monoclinic HfO<sub>2</sub> [P2<sub>1</sub>/c], Va<sub>O</sub>–Va<sub>O</sub>, charge -1, spin 1/2, on the O site with 4 Hf at a mean 2.20 Å and the O site with 4 Hf at a mean 2.20 Å, about Ci symmetry, nucleus: Hf with 6 O at 2.04 to 2.26 Å, 3.32 Å from the atom with the most spin, mean of 2 alike
functional: PBEsol on HSE06 geometries
remark: hardly checked against measurements for such a metal; the orbital term is left out, and may be large; the isotropic part lacks core polarization
¹⁷⁷Hf Fermi contact hyperfine interaction: -8.51 MHz
axial part (A∥ − A<sub>iso</sub>)/2 of the ¹⁷⁷Hf hyperfine tensor: 3.12 MHz

ordered Hf<sub>0.5</sub>Zr<sub>0.5</sub>O<sub>2</sub> [Pc], N<sub>i</sub>, polar orthorhombic phase, Hf and Zr in alternate (001) planes, charge -2, spin 1/2, about C1 symmetry, nucleus: Hf with 7 O at 2.06 to 2.35 Å and 1 N at 2.46 Å, 2.46 Å from the atom with the most spin
functional: r2SCAN on HSE06 geometries
remark: this charge is never the stable one; the isotropic part lacks core polarization
¹⁷⁷Hf Fermi contact hyperfine interaction: 27.6 MHz
axial part (A∥ − A<sub>iso</sub>)/2 of the ¹⁷⁷Hf hyperfine tensor: 4.71 MHz